Crystal & System & Theory & Remark & Result \\
\hline
amorphous Si3N4 with 4.3×10¹⁴ cm⁻² NH2 and 4.3×10¹⁴ cm⁻² NH & reaction N-H* + Ru(PhEt)(Et-chd) → N-Ru(Et-chd)(PhEt·H)* (Ru(PhEt)(Et-chd) = (1-ethyl-1,4-cyclohexadiene)(ethylbenzene)ruthenium) at a full inhibitor layer of acetic acid (bound by AcOH + NH2* → C2H3O2* + NH3; 4.3 per nm²), less one molecule per cell,, 1.16 nm² cell & r2SCAN+rVV10 & not checked against measurements; its edge-sharing tetrahedra may be unusually reactive; one patch of a glass that a learned potential made; the slab has a lower form & final-state energy with products adsorbed, relative to reactants at infinite separation 0.89 eV \\
Si(100)(2×1)-H, one H atop each dimer atom & etch step (*Si)2(*SiH)SiH + H(g) → (*Si)(*SiH)SiH2 + *Si• (H• breaking the Si-Si back bond), 1.18 nm² cell & HSE06-D3(BJ)//r2SCAN+rVV10 with a ωB97M-V cluster correction & not checked against measurements & ΔE from the separated reactants to the product -0.96 eV \\